Calculated properties

With DFT-PBEsol, we obtain for ZnFeTe₂ (space group P3̄m1, No. 164) a formation energy from the elements of -0.06 eV/atom.
Calculations on a Hf dopant on a Zr site (Hf(Zr)) in ZrV₂ (space group I4₁/amd, No. 141) (doped at 1 in 8, biaxially strained by +2.4% in the (001) plane) with PET-OMat-S (machine-learned potential) yield a substitution energy E_sub of -0.05 eV.
Calculations on a (001) film of Ir (about 10 Å thick) with DFT-PBEsol yield a work function of 5.70 eV.
With PET-OMAD-S (machine-learned potential), we obtain for the (0001) face of ScSn₃ (space group P6₃/mmc, No. 194) (film thickness 11.3 Å) a surface energy per unit area of 0.39 J/m2.